- Ba4Al4P4ON (space group Cmmm): r²SCAN average distance from N to its 4 nearest neighbors 1.954 angstrom
- hexagonal MnCoGe, Ga_Co defect, sublattice concentration 1/12: PBEsol+DMFT largest screened d-shell local moment in the paramagnetic phase 3.157 μB, maximum instantaneous local moment of a d shell 3.394 μB
- Sc5TeSe5 (space group P-1), neutral V_Se defect (site 2 of 3), supercell size: 33 atoms, reference: pure elements: OFR2 (remark: doubtful: it includes the strain energy of another functional's geometry) formation energy E_f 4.14 eV
- Hf4RuCo (space group P4/mmm): GGA-PBEsol magnetic moment 0.03 μ_B/atom
- Hf6BGe2 (space group P31m), W_Hf defect (14-fold site), sublattice concentration 1/18: MS0 mean density of states in a window of roughly ±0.4 eV centred on E_F 0.492 states/eV per atom
- Ge2SbS3 (space group P-1), neutral Ge vacancy (3-fold site), 36-atom cell: r2SCAN+rVV10 mean density of states in a window of roughly ±0.4 eV centred on E_F 0.205 states/eV per atom
- Hg3PbTe4 (space group Pm-3m): GGA-PBEsol mean density of states in a window of roughly ±0.4 eV centred on E_F 0.491 states/eV per atom, polycrystalline shear modulus in the Voigt-Reuss-Hill approximation 17.11 GPa, Young's modulus (Voigt–Reuss–Hill average) 46.30 GPa, Voigt-Reuss-Hill Poisson ratio ν_VRH 0.353, polycrystalline longitudinal sound velocity 2.811 km s⁻¹, transverse sound velocity v_t of the polycrystalline aggregate 1.340 km s⁻¹
- TaNbWMo3 (space group P21/m), (100) surface, 13.5 Å film: r2SCAN+SOC computed bandgap 0.00 eV
- HfIrAl2(010) slab (space group Cmcm), t_film = 19.1 Å: rev-vdW-DF2 mean density of states in a window of roughly ±0.2 eV centred on E_F 0.346 states/eV per atom
- Pb4SSeTe2 (space group P2/m), neutral S_Te defect (site 2 of 2), supercell of 32 atoms: M08-HX computed largest spacing between adjacent energy levels near the Fermi level 3.275 eV, computed gap between the highest occupied and lowest unoccupied levels 3.275 eV
- Mg4Pb4TeS3Se4 (space group P1): GGA-PBEsol heat of formation -0.85 eV atom⁻¹
- V8Ni (space group I4/mmm), (100) surface, 17.4 Å film: HSE06 computed bandgap 0.00 eV